formula & system & method & remark & initial-state C 1s binding-energy shift caused by the defect (one atom 1.1 Å from the defect's centre) [eV] & initial-state Si 2p binding-energy shift caused by the defect (one atom 1.7 Å from the defect's centre) [eV] & initial-state C 1s binding-energy shift caused by the defect (one atom 2.2 Å from the defect's centre) [eV] & initial-state Si 2p binding-energy shift caused by the defect (mean over 2 atoms 2.3 Å from the defect's centre) [eV] & initial-state Si 2p binding-energy shift caused by the defect (one atom 2.6 Å from the defect's centre) [eV] & initial-state C 1s binding-energy shift caused by the defect (one atom 2.7 Å from the defect's centre, the lower in value of 2 sorts there) [eV] \\
\hline
SiO2/4H-SiC(1-100) interface & interstitial H (charge +1; 2.9 Å into the 4H-SiC from the interface; nearest its centre are H at 0.0 Å, C at 1.1 Å and Si at 1.7 Å) in a stack & PBEsol on HSE06 geometries & atoms' shifts narrowly missed their lab check; one small model of the interface & 0.72 & 1.38 & 0.93 & 0.33 & 0.40 & 0.80 \\